First-principles data

At the DFT (PBEsol) level, HfZrCrN₃ [P3m1] (under uniaxial strain of -0.75% in the [1-100] direction) shows an average transverse strain of 0.212 %. At the DFT (PBEsol) level, wurtzite gallium monoarsenide (under uniaxial strain of -0.8% in the [1-100] direction) shows an average transverse strain of 0.190 %. According to DFT (PBE), ordered Mg₀.₅Zn₀.₅Se [R-3m] (under uniaxial strain of +1% in the [0001] direction) has an average transverse strain of -0.226 %. According to DFT (PBEsol), tetragonal zirconium(IV) oxide (under uniaxial strain of -0.75% in the [110] direction) has an average transverse strain of 0.163 %.